First-principles data

| Formula | Space group | System | Theory | Remark | Terrace-to-step segregation energy (lowest-energy site on each, positive for enrichment at steps) [eV] | Change in step energy per unit length on moving Au from the terrace to the step [meV/Å] | log₁₀(θ_step/θ_terrace) for the most favorable step and terrace sites in the dilute Boltzmann limit at 25 °C | log₁₀(θ_step/θ_terrace) for the most favorable step and terrace sites in the dilute Boltzmann limit at 200 °C | log₁₀(θ_step/θ_terrace) for the most favorable step and terrace sites in the dilute Boltzmann limit at 400 °C |
|---|---|---|---|---|---|---|---|---|---|
| Ru | P63/mmc | solute Au on the (0001) surface, unreconstructed, with the A step (close-packed, with a square microfacet), on the vicinal (01-19) surface with terraces 10.5 Å wide on average, between A and B steps in turn, one Au per 8.1 Å of step | RPBE on rescaled PBEsol geometries | not checked against measurements; a single point with large forces left, so relaxing it would change the energy | 0.33 | -41 | 5.6 | 3.6 | 2.5 |